At the LAK level, KP₃ in P1, triclinic shows a net magnetic moment of 0.00 μB/atom.
At the hybrid DFT (HSE06) level, Al(SeO₄)F in C2/c, monoclinic shows a calculated band gap of 5.89 eV.